Within RPBE, sigma-5 (210)[001] symmetric tilt grain boundary in fcc Ir with Cu impurity (areal solute density 1/0.83 nm⁻²) (remark: the same calculation in r2SCAN missed its lab check) is found to have a segregation energy from a substitutional site in bulk Ir (negative if bound) (most stable site) of -0.18 eV. F segregated to the coincidence interface between Ir(111) and TiN(001) (Γ = 1/1.02 atoms/nm², 16:11 interface supercell, twisted by 4.3°, TiN lattice strained 3.6% and 0.3%) was studied in DFT (PBEsol) (remark: not checked against measurements; an idealized interface, with no sites tried inside the TiN), where its segregation energy from a substitutional site in bulk Ir (negative if bound) (most stable site) equals -2.61 eV.